DFT results

Ni4Au intermetallic (space group R-3m, No. 166) by PBEsol+SOC => density of states within about 0.2 eV of the Fermi level 1.587 states/eV per atom, largest spin moment on one atom 0.656 μB, largest orbital moment on one atom, in size 0.060 μB